CsRbCd2SbAs [Imm2, orthorhombic]
functional: HSE06
computed band-gap energy: 0.48 eV

AuZn5 [P21/m, monoclinic], (010) facet, 4.0 Å film
functional: HSE06
computed band-gap energy: 0.00 eV

HfTaSe [P4/nmm, tetragonal], freestanding sheet, 3 layers
functional: HSE06+D3(BJ)
computed band-gap energy: 0.00 eV

BaCuBSe3 [C2/m, monoclinic], (100) facet, 10.3 Å film
functional: HSE12s+SOC
remark: doubtful: the cells may differ in a second way, such as a distortion that only some of them made, so their differences needn't come from the stated change
computed band-gap energy: 1.81 eV